Calculated properties

Calculations on p-type carriers in Sc₂SnTe₄ (space group No. 12) with HSE06 + SOC yield a Seebeck coefficient S at T = 600 K and doping concentration 1e+18 cm⁻³ of -5 μV K⁻¹, a Seebeck coefficient S at T = 600 K and doping concentration 1e+19 cm⁻³ of 235 μV K⁻¹ and a Seebeck coefficient S at T = 600 K and doping concentration 1e+20 cm⁻³ of 122 μV K⁻¹.